Compound & Symmetry & System & Method & Remark & max. atomic spin moment m$_{s}$ [μ_B] \\
\hline
In$_{15}$Ga$_{9}$Te$_{12}$AsSe$_{11}$ & P31m & - & r2SCAN+D3(BJ) & doubtful: the moment doesn't fit the electron count, so bands are partly filled on this k-mesh & 0.125 \\
Ag$_{2}$Cr$_{2}$SiS$_{6}$ & C2/m & - & GGA-PBEsol & not the ground state & 2.688 \\
FeNi5 & Cmmm & (010) surface, 5.2 Å film & GGA-PBEsol & - & 2.782 \\
Zr2CoS4 & Cm & (010) surface, 5.4 Å film & r2SCAN meta-GGA & - & 1.947 \\